Computed values

According to HSE06, a two-dimensional structure of In2Sb2TeSe5 (remark: doubtful: it includes the strain energy of another functional's geometry) has an energy of mixing from InSbTe3 and InSbSe3 as such sheets of 21.00 meV/atom.

At the PBE level, a two-dimensional structure of InSbTe2Se shows an energy of mixing from InSbTe3 and InSbSe3 as such sheets of 21.70 meV/atom.